Task: estimate the G0W0 from r2SCAN + r2SCAN+rVV10 relaxation energies result for As on Ga's site in zinc-blende GaSb [F-43m] (remark: an unsure finite-size correction; a charge may not be stable; spin-orbit coupling matters here, and is left out; not converged with the cell's size; not checked against measurements).
Answer: double donor level (2+/1+) above Ev 0.11 eV

Task: estimate the PBEsol result for wurtzite Al0.75Sc0.25N alloyed with La at 12.5% of the cation sites (cell and ions relaxed to zero stress, one Al30Sc12La6N48 SQS cell, single ferroelectric domain) (remark: the same calculation in r2SCAN+rVV10 missed its lab check).
Answer: piezoelectric coefficient d33 22.7 pm/V, piezoelectric coefficient d31 -9.4 pm/V, piezoelectric coefficient d15 -6.6 pm/V and effective d33,f of a film clamped by its substrate, along c 11.91 pm/V

Q: What does DD-PBE0 on HSE06 geometries give for the Si_i defect in β-Si3N4 [P63/m] (charge +1, spin 1/2, about S6 symmetry, nucleus: Si with 6 N at 2.51 to 2.53 Å and 6 Si at 2.84 to 2.85 Å, part of the defect and with the most spin) (remark: the isotropic part lacks core polarization)?
A: The isotropic hyperfine constant a(²⁹Si) is 145 MHz and the axial spin-dipolar term b of the ²⁹Si A-tensor (A∥ = a_iso + 2b) is -96.8 MHz.

Q: What does rev-vdW-DF2 give for scission of chemisorbed CH3CH(CH3)C(CH3)CH3 into adsorbed CH3C(CH3)C(CH3)CH3 and adsorbed H on CsCl-type RuSi(110) with Ru/Si termination?
A: The stretched C-H bond length in the TS geometry (bond breaking) is 1.53 Å, the imaginary frequency of the transition state (magnitude, rigid slab) is 460 cm-1, the Q_ads^TS (Bader, net) is 0.12 e and the zero-point energy correction to the forward activation energy is -0.19 eV.

Q: What does RPBE//rev-vdW-DF2 give for the reaction CH3NH2* → CH3NH* + H* on Si/Ti-terminated C54-TiSi2(131) (axes a < b < c)?
A: The intrinsic activation energy of the surface step, from the adsorbed reactant is 1.08 eV and the TS energy vs. gas-phase reactant is 0.02 eV.

Q: What does ωB97M-V/SMD//B3LYP-D4 give for the fourth transition state in the aqueous cleavage of the Si-N bond of Si(NH2)2(OH)-NHSiH3 (a cluster model of silicon nitride) by NH2OH (by its O) (3 further explicit waters, etchant at 1 mol/L, associative path; at this point: Si-N breaks)?
A: The Si(central)–N(leaving) Wiberg index is 0.19, the intrinsic atomic orbital (IAO) charge on the Si center is 1.77 e and the charge of the departing N atom in the intrinsic atomic orbital basis is -0.97 e.

Q: What does PBEsol + non-self-consistent spin-orbit coupling on rescaled r2SCAN geometries give for a freestanding [111]-oriented nanowire, 0.99 nm in diameter, of Nb [Im-3m] (12-atom repeat unit, axial transport at 300 K) (remark: not checked against measurements; the relaxation wasn't fully converged; functionals differ widely on its moments)?
A: The ballistic conductance Gb is 12.5 G₀, the ballistic conductance per unit cross-sectional area is 1.30 ×10¹⁵ S/m², the specific ballistic conductance (G/A) divided by its bulk value is 0.677 and the relative conductivity σ/σ_bulk (constant-τ approximation, same τ for both) is 0.398.

Task: estimate the LAK ΔSCF on r2SCAN geometries result for an O atom (neighbours Ga at 1.90 Å (which has 5 O), In at 2.10 Å (5 O), In at 2.20 Å (6 O), In at 2.32 Å (6 O)) in a-InGaO (In:Ga = 3:1) (quenched, defect-free, sample ID 3) (remark: not checked against measurements; a learned potential made the glass).
Answer: EB(O 1s) − ⟨EB(O 1s, defect-free film)⟩ 0.30 eV

Q: What does HSE06-D3(BJ)//r2SCAN+rVV10 give for the reaction O-H* + O-Hf(NEtMe)3* → (O)2Hf(NEtMe)2* + HNEtMe (later ligand exchange; following O-H* + Hf(NEtMe)4 → O-Hf(NEtMe)3* + HNEtMe; the grafted Hf is bonded to one O and two OH of the surface) on hydroxylated α-Al2O3(0001) with 15.3 bridging OH/nm² (1.37 nm² slab cell) (remark: not checked against measurements)?
A: The energy change of reaction, final state = separated products is 0.71 eV, the ΔEr at the best site identified, products at infinite separation is 0.12 eV, the energy of reaction to the adsorbed products (desorption not included) is -0.24 eV and the energy required to desorb the gaseous product is 0.95 eV.

Q: What does r²SCAN give for interstitial Zn in InAl7N8 [Cm] (an ordered alloy) (remark: this charge state isn't settled)?
A: The shortest Zn–N bond length, q = +2 is 1.91 Å, the shortest Zn–N bond length, q = +1 is 1.91 Å and the shortest Zn–N bond length, q = 0 is 1.87 Å.

Q: What does rev-vdW-DF2 give for N in place of one Mo atom 4.0 Å below the stepped Mo(321) surface (N relaxes off the site)?
A: The height of N relative to the top atomic plane of the clean surface is -2.85 Å, the N offset from the lattice site is 1.49 Å, the distance between N and the closest Mo atom is 2.03 Å, the q_Bader(N) is -1.30 e and the greatest distance moved by a host atom is 0.33 Å.

Q: What does PBEsol give for an α-In2Se3-type monolayer of Ga2S3 at the transition state of uniform polarization reversal (the polar form is taken with its fourfold metal below and sixfold above, doped by two symmetric gates, carriers at 300 K, atoms held fixed) (remark: not checked against measurements)?
A: The electronic free energy relative to its polar form with 10×10¹³ holes per cm² is 66.04 meV per 5-atom cell, the electronic free energy relative to its polar form with 3×10¹³ holes per cm² is 100.50 meV per 5-atom cell, the electronic free energy relative to its polar form with 1×10¹³ holes per cm² is 113.31 meV per 5-atom cell, the electronic free energy relative to its polar form with no carriers is 120.19 meV per 5-atom cell, the electronic free energy relative to its polar form with 1×10¹³ electrons per cm² is 121.78 meV per 5-atom cell and the electronic free energy relative to its polar form with 3×10¹³ electrons per cm² is 124.87 meV per 5-atom cell.

Task: estimate the r²SCAN result for Pd on Si's site in 4H-SiC [P63mc] (on the hexagonal site of Si, net spin 2 μB at charge 0 and 3 μB at charge -1) (remark: such barriers missed their lab check, and real ones can be far lower).
Answer: classical electron-capture energy barrier from the crossing of the configuration-coordinate curves, initial charge 0 1.05 eV, Marcus-theory energy barrier to electron capture, initial charge 0 1.27 eV and Marcus barrier for hole capture in charge state -1 0.92 eV

Q: What does r2SCAN+rVV10 give for polar orthorhombic (Pca21) HfO2 with Ce on 6.25% of the cation sites ((111) film at +3% biaxial strain, one quasi-random Hf30Ce2O64 cell, single domain, axis 1 the long one and 3 along the polarization as counted from fluorite)?
A: The clamped-ion elastic constant C33 is 420 GPa.

Q: What does r²SCAN give for a Ga atom (neighbours O at 1.82, 1.88 and 1.88 Å; H at 1.63 Å; nearest metal Zn at 3.15 Å; 1.63 Å from the defect) at an O vacancy holding one H (charge -1; as H on metal; the missing O was bonded to 2 Ga and 1 Zn; nearest metals Ga at 1.7 Å, Ga at 1.9 Å, Zn at 2.4 Å, Ga at 2.6 Å and Ga at 3.7 Å) in a-InGaZnO (In:Ga:Zn = 2:1:1) (remark: not checked against measurements; a learned potential made the glass; the structure isn't a minimum in HSE06; metals trap two of the electrons, and in HSE06 such forms are almost never as stable as charge +1; without the cell's charged background, about 0.2 eV higher per unit of positive charge; with the core hole its sign may differ)?
A: The initial-state Ga 1s core-level binding energy shift relative to the Ga average in the defect-free film is 0.51 eV and the initial-state ΔBE(Ga 1s) vs. the same atom without the defect is 0.40 eV.

Task: estimate the ωB97X-D3(BJ) result for the gas-phase reaction C6H5NH2 + Si(CH3)(OSiH3)3 → CH4 + Si(OSiH3)3(NHC6H5) (second reactant: a molecular model of a methyl; surface modeled: a low-k organosilicate).
Answer: activation entropy ΔS‡ at 298 K and 1 bar for the singlet pathway from isolated reactants -208.1 J/(mol K) and zero-point energy of the singlet transition state relative to the separated reactants -5.3 kJ mol⁻¹

Task: estimate the LDA result for HfO2 (polar orthorhombic, No. 29) doped with In and Nb on 6.25% and 6.25% of the cation sites respectively (at zero stress, single quasirandom Hf28In2Nb2O64 supercell without domain walls, tensor axes: 1 long axis, 3 along P (P = 0 in fluorite)) (remark: not checked against measurements).
Answer: e33 piezoelectric coefficient -1.49 C m⁻², e31 piezoelectric coefficient -1.52 C m⁻², e32 piezoelectric coefficient -1.37 C m⁻², e15 piezoelectric coefficient -0.19 C m⁻² and e24 piezoelectric coefficient 0.72 C m⁻²

Task: estimate the transition-state theory on RPBE//r2SCAN+rVV10 result for the etch step (*Si)GeF3 + H2O(g) → *SiH + GeF3(OH)(g) (H2O breaking the last Ge-Si back bond) on Si(111) surface with each topmost Si atom bonded to one H atom (periodic slab with a lateral area of 1.15 nm²) (remark: r2SCAN+rVV10 missed its lab check on barriers).
Answer: log10 of the rate of passage through the TS in s⁻¹ per free site from the gas-phase reactant at 1 Torr and 25 °C -36.1, log10 of the rate of passage through the TS in s⁻¹ per free site from the gas-phase reactant at 1 Torr and 250 °C -19.7 and log10 of the rate of passage through the TS in s⁻¹ per free site from the gas-phase reactant at 1 Torr and 600 °C -10.8

Task: estimate the HSE06 result for Tc on Ga's site in InGaZnO4 [P2/m] (Ga and Zn ordered in rows, charge +2, spin 1, about Cs symmetry, nucleus: Zn with 4 O at 1.93 to 2.05 Å, 3.29 Å from the atom with the most spin, mean of 2 alike) (remark: the isotropic part lacks core polarization).
Answer: ⁶⁷Zn A-tensor principal value closest to zero 3.37 MHz, ⁶⁷Zn principal hyperfine coupling constant (intermediate in magnitude) 3.53 MHz and zinc-67 hyperfine interaction along the principal axis of strongest coupling 4.18 MHz

Q: What does PBEsol give for Sn-doped antipolar orthorhombic Pbca HfO2 with 25% of the cation sites occupied by Sn (0 GPa, Hf24Sn8O64 quasirandom supercell, single configuration) (remark: not checked against measurements)?
A: The energy difference from the polar Pca2_1 phase, E − E(Pca2_1) is -9.5 meV per formula unit.

Q: What does PBE0-D3(BJ)/SMD//B3LYP-D4 with no outer waters give for the aqueous conversion of [Cu(C3H6NO2)(H2O)4]⁺ (octahedral, doublet, ligand bound by 1 amine N and 1 carboxyl O) to [Cu(C3H6NO2)(H2O)2]⁺ (square planar, doublet, ligand bound by 1 amine N and 1 carboxyl O) (balanced by liquid water; ligand, in any protonation state: β-alaninate) (remark: not checked against measurements)?
A: The Gibbs energy change under standard-state conditions at 25 °C is 7.3 kJ mol⁻¹.

Q: What does ωB97M-V//ωB97X-D3(BJ) give for the dissociative attachment of a free electron to NbO(OH)3 (gas phase, products Nb(OH)3⁻ and O) (remark: not checked against measurements)?
A: The thermodynamic threshold energy at 0 K is 7.37 eV.

Task: estimate the ωB97X-D3(BJ) result for gaseous GeClBr2 (name: dibromochlorogermyl radical).
Answer: Hirshfeld charge of the germanium atom 0.33 e, Hirshfeld charge of the chlorine atom -0.13 e, Hirshfeld charge per Br atom -0.10 e, Hirshfeld spin population ρ_spin(Ge) 0.55, Hirshfeld spin population ρ_spin(Cl) 0.12 and Hirshfeld spin population per Br atom 0.16

Q: What does r²SCAN give for La2O3 [P-3m1] (A-type structure, in shear on (11-20) along [0001], other stresses relaxed) (remark: the indices depend on the axes' setting, which may be turned 180° about c from the usual one)?
A: The normal strain εn across the shear plane at γ = 1.4% is 0.0 %, the normal strain εn across the shear plane at γ = 3.5% is 0.1 %, the normal strain εn across the shear plane at γ = 7% is 0.3 %, the normal strain εn across the shear plane at γ = 10.5% is 0.9 %, the normal strain εn across the shear plane at γ = 14% is 1.6 % and the normal strain εn across the shear plane at γ = 17.5% is 2.3 %.

Q: What does HSE06 give for O vacancy with added N near the amorphous Al2O3/amorphous In3GaZn2O8 interface (a-In3GaZn2O8 side of interface 2, d = 0.6 Å) (remark: one site in one model; a metastable level; the glass itself may hold the carrier; includes a wider rearrangement of the stack; this method missed its lab check)?
A: The Et − Ev (+3/+2), a-In3GaZn2O8 is 1.54 eV and the Et − Ev (+2/+1), a-In3GaZn2O8 is 1.35 eV.

Q: What does PBEsol on HSE06 geometries give for the Va_O–Sn_Hf pair in monoclinic HfO2 [P21/c] (charge +1, spin 1/2, on the O site with 3 Hf at a mean 2.08 Å, about C1 symmetry, nucleus: O with 2 Hf at 2.04 to 2.12 Å and 1 Sn at 2.07 Å, 2.07 Å from the atom with the most spin) (remark: this charge is never the stable one)?
A: The Fermi contact hyperfine coupling a_iso of ¹⁷O is -59.0 MHz, the ¹⁷O anisotropic HFCC A_aniso (A∥ = A_iso + 2A_aniso) is -13.1 MHz, the ¹⁷O quadrupole coupling constant is -3.51 MHz and the Voronoi spin population of the atom is 0.092 electrons.

Q: What does transition-state theory on r2SCAN+rVV10 give for the reaction Ru(C5H5)(CO)2* + H2 → RuH(CO)2* + CpH on amorphous SiO2 with 4.1 OH per nm², carrying the product of O-H* + RuCpEt(CO)2 → O-Ru(C5H5)(CO)2* + C2H6 (at a gas pressure of 10 Pa, in a 1.45 nm² simulation cell) (remark: not checked against measurements; one patch of a glass that a learned potential made; the precursor's own reaction is doubtful; the slab has a lower form; with estimated vibrations)?
A: The base-10 logarithm of the Arrhenius A factor for reaction from the adsorbed precursor state in s⁻¹ at 250 °C is 12.0 and the log10 k_fwd (k_fwd in s⁻¹, adsorbed reactant) at 250 °C is -6.4.

Q: What does optB88-vdW//r2SCAN+rVV10 give for 1-hexene adsorbed on TiN (100), bare (lateral cell area: 1.16 nm²) (remark: not checked against measurements; crowded by its periodic images)?
A: The molecular adsorption energy (negative if bound) is -0.86 eV.

Q: What does PBEsol + Boltzmann transport with a constant mean free path give for BaMg4Si3 [P4/mmm] (geometry optimized at the r²SCAN level) (remark: not checked against measurements)?
A: The relative resistivity change in a transverse magnetic field (orbital effect, averaged over three axes, B times mean free path of 100 T nm) is 3.2 %, the relative resistivity change in a transverse magnetic field (orbital effect, averaged over three axes, B times mean free path of 1000 T nm) is 110 %, the longitudinal orbital magnetoresistance Δρ/ρ at Bℓ = 100 T nm, averaged over three axes is 1.0 % and the longitudinal orbital magnetoresistance Δρ/ρ at Bℓ = 1000 T nm, averaged over three axes is 10 %.

Q: What does ωB97M-V/SMD//B3LYP-D4 with no outer waters give for the aqueous conversion of [La(HPO4)(H2O)8]⁺ (capped square antiprismatic, singlet, ligand bound by 1 phosphoryl O, protonated at phosphoryl O) to [La(HPO4)(H2O)7]⁺ (tricapped trigonal prismatic, singlet, ligand bound by 2 phosphoryl O, protonated at phosphoryl O) (balanced by liquid water; ligand, in any protonation state: phosphate) (remark: not checked against measurements)?
A: The Gibbs energy change under standard-state conditions at 25 °C is -4.7 kJ mol⁻¹.

Q: What does r2SCAN+rVV10 give for the etch step (*Si)2(*SiH)GeH + HF(g) → (*Si)(*SiH)GeHF + *SiH (HF breaking the Ge-Si back bond) on Si0.5Ge0.5(100)-2×1 capped with one H per dimer atom (reactant-state bonds at one Ge centre: r(Ge–H) = 1.54 Å, r(Ge–Si) = 2.40/2.41/2.44 Å, cell area = 1.22 nm²) (remark: one random arrangement of the alloy)?
A: The interatomic Ge-F distance in the activated complex (bond made by the reaction) is 2.08 Å, the interatomic Si-H distance in the activated complex (bond made by the reaction) is 1.85 Å, the fluorine-hydrogen distance in the transition-state geometry, for the bond that breaks is 1.10 Å, the germanium-silicon distance in the transition-state geometry, for the bond that breaks is 3.10 Å and the lower-bound estimate of the imaginary harmonic frequency at the transition state is 572 cm-1.

Q: What does PBEsol ΔSCF on r2SCAN+rVV10 geometries give for a surface Ti atom (bonded to 5 O; 1.4 Å below the surface's top heavy atom; one of 6 alike) of bare TiO2 rutile (110) surface (remark: less sure, as electrons probably drifted into a level that the hole pulls down; less sure for a transition metal in a compound)?
A: The ΔEB(Ti 2p3/2) relative to the substrate line is 0.05 eV.